When ε-Au3In (axes a < c < b) is calculated with r²SCAN + Boltzmann transport with electron-phonon scattering (remark: this method missed its lab check), the phonon-limited electrical resistivity along a at 295 K is 9.26 μΩ·cm, the b-axis phonon-limited resistivity at 295 K is 12.0 μΩ·cm, the ρ_ph along the c axis at 295 K is 12.6 μΩ·cm, the phonon-limited resistivity 3/Tr(σ) at 295 K is 11.1 μΩ·cm and the carrier mean free path of the electrons at 295 K, as the ρλ product over the electron-phonon resistivity is 8.47 nm.
We ran r²SCAN + Boltzmann transport with electron-phonon scattering on C49 ZrSi2 (axes c < a < b) (remark: this method missed its lab check) and found that its phonon-limited electrical resistivity along a at 295 K is 14.4 μΩ·cm, its b-axis phonon-limited resistivity at 295 K is 33.5 μΩ·cm, its ρ_ph along the c axis at 295 K is 12.1 μΩ·cm, its phonon-limited resistivity 3/Tr(σ) at 295 K is 16.5 μΩ·cm and its carrier mean free path of the electrons at 295 K, as the ρλ product over the electron-phonon resistivity is 14.3 nm.